Calculated properties

1. a free-standing (112) film of 8 cation layers cut from tetragonal (P42/nmc) Hf0.5Zr0.5O2, indexed on a 3.6 × 3.6 × 5.2 Å cell, Hf and Zr in alternate planes, with 4 H2O taken up on each face per 37 Å² cell: PBEsol on r2SCAN+rVV10 geometries (remark: the same calculation in r2SCAN+rVV10 missed its lab check; it may have no barrier to the lower form; only metastable) surface energy (mean of both faces, relative to the crystal and free H2O at 0 K) -0.66 J/m2
2. Pca2_1 HfO₂ (001) slab in vacuum (6 cation layers), spontaneous polarization along c, positive termination gains 1 F⁻ and negative termination gains 1 H⁺, both per 26 Å²: r2SCAN+rVV10 (remark: not checked against measurements) surface energy (mean of both faces, relative to the crystal and free HF at 0 K) 1.49 J/m2, energy relative to the bulk monoclinic (P21/c) phase and free HF at 0 K 450.6 meV per cation, energy of the crystal that it was cut from relative to the bulk monoclinic (P21/c) phase 44.8 meV per cation
3. free-standing (001) slab of monoclinic (P21/c) ZrO₂ with 2 cation layers, bare surfaces: one-shot HSE06 on r2SCAN+rVV10 orbitals and geometries (remark: not checked against measurements; it may have no barrier to the lower form; only metastable) surface energy (mean of both faces) 1.70 J/m2, energy relative to the bulk monoclinic (P21/c) phase 1422.1 meV per cation